Simulation summary

hexagonal Rb₆HgS₄ [No. 186] was studied in r2SCAN+rVV10, where its mh* (ab plane) equals 18 m_0 and its effective mass of holes in the c direction equals 3.0 m_0. Within r2SCAN meta-GGA, triclinic Rb₇NaBe₂O₆ [No. 2] is found to have a Vzz at the Na nucleus of -1.66 ×10²¹ V/m², a quadrupole asymmetry parameter for sodium of 0.89, a Na quadrupolar coupling magnitude of 4.17 MHz and a highest-frequency Na NQR line of 2.35 MHz.